Computed values

Crystal & Symmetry & Case & Functional & Remark & Formation energy [eV] \\
\hline
CdZn2Se3 & I-4m2 & neutral Cd vacancy, 30-atom cell, from the pure elements & r2SCAN & - & 3.54 \\
Ti5VGa6 & Immm & neutral gallium on the titanium site (site 2 of 3), 36-atom cell, μ_i = μ_i(pure element) & optPBE-vdW & doubtful: it includes the strain energy of another functional's geometry & 0.90 \\
CaLaPt2Ni6B2 & P6/mmm & neutral calcium on the platinum site, 36-atom cell, μ_i = μ_i(pure element) & PBEsol & - & 0.90 \\
YPdAs & P4/nmm & neutral helium at an interstitial site, 24-atom cell, μ_i = μ_i(pure element) & r2SCAN & - & 1.70 \\
Ga2AlP2As & P1 & neutral gallium monovacancy (site 3 of 4), 24-atom cell, μ_i = μ_i(pure element) & PBEsol+D3(BJ) & doubtful: it includes the strain energy of another functional's geometry & 4.11 \\
AgHgF6 & P-1 & neutral F vacancy (site 3 of 3), 32-atom cell, from the pure elements & LDA & doubtful: it includes the strain energy of another functional's geometry & 1.22 \\
melilite-type Sr2MnSi2O7 & - & neutral copper at an interstitial site, 48-atom cell, μ_i = μ_i(pure element) & r²SCAN+rVV10 & doubtful: it includes the strain energy of another functional's geometry & 3.12 \\
Hf4MoC3N2 & R-3m & neutral hafnium monovacancy (site 1 of 2), 30-atom cell, μ_i = μ_i(pure element) & HSE06 & doubtful: it includes the strain energy of another functional's geometry & 5.50 \\
Cd5ZnSTe5 & Pmm2 & neutral interstitial sulfur, 24-atom cell, μ_i = μ_i(pure element) & SG4 & doubtful: it includes the strain energy of another functional's geometry & 0.71 \\
Be17Ta2 & R-3m & neutral beryllium monovacancy (12-fold site), 38-atom supercell, Ta-rich conditions & PET-MAD-S 1.6 (machine-learned potential) & - & 1.45 \\
Ga3AlP3As & Pm & neutral phosphorus monovacancy (next to 4 Ga), 32-atom cell, μ_i = μ_i(pure element) & WC & doubtful: it includes the strain energy of another functional's geometry & 3.05 \\
MgAg2SiS4 & I-42m & neutral magnesium monovacancy, 32-atom cell, μ_i = μ_i(pure element) & PBEsol+D3(BJ) & doubtful: it includes the strain energy of another functional's geometry & 4.48 \\
ZrSnS3Se & Pmn21 & neutral Sn interstitial, 24-atom cell, from the pure elements & mBEEF & doubtful: it includes the strain energy of another functional's geometry & 0.33 \\
Hf5Al2N3 & R-3m & neutral nitrogen monovacancy (site 1 of 2), 40-atom cell, μ_i = μ_i(pure element) & PET-MAD-S 1.6 (machine-learned potential) & - & 4.52 \\
Cd5STe4 & Cm & neutral tellurium on the cadmium site (site 3 of 5), 30-atom cell, μ_i = μ_i(pure element) & LDA & doubtful: it includes the strain energy of another functional's geometry & 1.71 \\
Mg3PdCu & Cmcm & neutral magnesium on the copper site, 30-atom cell, μ_i = μ_i(pure element) & r2SCAN & - & 0.20 \\